When Cs2RaNb2O7 (C2/m, #12) is calculated with r2SCAN, the convex hull distance ΔE_hull is 6 meV per atom, the E_coh per atom is 5.75 eV atom⁻¹, the ρ is 6.42 g/cm^3 and the formation energy with SOC is -2.787 eV atom⁻¹.